According to r2SCAN, ZrVZn [R3m, rhombohedral] has a magnetic moment of 0.06 Bohr magnetons per atom.
According to r2SCAN, BaAg₂MnO₆ [C2/m, monoclinic] has a magnetic moment of 0.00 Bohr magnetons per atom.
At the B3LYP level, Mg₂TaN₃ [Immm, orthorhombic] shows a magnetic moment of 0.00 Bohr magnetons per atom.
At the r2SCAN+rVV10 level, MgCdSb₂ [P4₂/mmc, tetragonal] shows a magnetic moment of 0.00 Bohr magnetons per atom.
According to r2SCAN+U, Mn₂VF₆ [P4₂/mnm, tetragonal] has a magnetic moment of 0.00 Bohr magnetons per atom.
According to r2SCAN, AlTiTaN₄ [Imma, orthorhombic] has a magnetic moment of 0.00 Bohr magnetons per atom.
According to r2SCAN, W2Ge [P4/nmm] has a magnetic moment of 0.00 Bohr magnetons per atom.
At the r2SCAN level, 2H-NbS₂ shows a magnetic moment of 0.00 Bohr magnetons per atom.
According to PBEsol, YNb3C3 [Cm] has a magnetic moment of 0.00 Bohr magnetons per atom.
At the r2SCAN level, ErMo₃ [Fm3̄m, cubic] (remark: 4f moments left out) shows a magnetic moment of 0.00 Bohr magnetons per atom.
At the r2SCAN level, TiAu2 [I4/mmm] shows a magnetic moment of 0.00 Bohr magnetons per atom.
At the r2SCAN level, CaMo₄Au₂ [I4/mmm, tetragonal] shows a magnetic moment of 0.00 Bohr magnetons per atom.